Simulation summary

Calculations on Au2 In1 Te3 (No. 9) with r2SCAN+rVV10 yield an E$_{form}$ of -0.15 eV per atom.

With Ziman's formula (on r2SCAN's electron-phonon coupling, with PBEsol's spin-orbit correction), we obtain for Nb2 Sn1 (No. 139) a phonon-limited TCR at 300 K (r2SCAN, including any SOC correction) of 0.369 % per K.

With r2SCAN, we obtain for Mg1 O2 Zn1 (No. 26) a bulk modulus of 137 GPa.

Calculations on Ni1 Zn1 Zr4 (No. 97) with r2SCAN yield a modulus of rigidity (G) of 16 GPa and a Young modulus of 45 GPa.

Calculations on Ba6PtAg (C2) with r2SCAN yield a mass density of 4.36 g/cm^3, a formation energy with respect to competing phases of 8 meV/atom, an E$_{coh}$ per atom of 2.94 eV per atom and a density of states at the Fermi level of 0.72 per eV per atom.

With r2SCAN, we obtain for the Sb1 Sc1 Te1(001) surface (No. 62) (remark: may be polar) a surface formation energy of 0.55 J/m².

Calculations on Ag2 La5 (No. 15) (no spin) with r2SCAN yield an E$_{form}$ of -0.11 eV per atom.

With r2SCAN, we obtain for defect chalcopyrite ZnGa$_{2}$S$_{4}$ a lattice contribution to the thermal conductivity along a at 300 K (Boltzmann transport, r2SCAN functional) of 13.72 W/(m K), a lattice thermal cond. κ$_{latt}$ ∥ b (T = 300 K, r2SCAN, Boltzmann eq.) of 13.72 W/(m K), a c-axis κ$_{lat}$ at 300 K from first-principles Boltzmann transport (r²SCAN) of 18.26 W/(m K), a Λ$_{50}$ at 300 K (phonon BTE, r2SCAN) of 179.1 nm, a r2SCAN-BTE orientationally averaged lattice thermal conductivity at 300 K in the isotopically pure limit of 15.75 W/(m K) and a relative weight of four-phonon processes in the scattering of heat-conducting phonons at 300 K (r2SCAN Boltzmann transport) of 7.4 %.